vacancy-ordered double perovskite rubidium hexabromostannate(IV), (111) surface plane, 18.4 Å thick by PW91 (remark: doubtful: it includes the strain energy of another functional's geometry) => E_surf 0.09 J m-2
BeSTeZn [No. 8], (010) surface plane, 3.9 Å thick by PBEsol => E_surf 0.29 J m-2
ordered In0.5Al0.5P0.5Sb0.5 [No. 160], (11-20) surface plane, 4.3 Å thick by r²SCAN => E_surf 0.53 J m-2
alpha-elemental magnesium, (0001) surface plane, 5.2 Å thick by PBEsol => E_surf 0.68 J m-2 [experimental value: Mg (P63/mmc): mean surface energy 0.79 J/m²]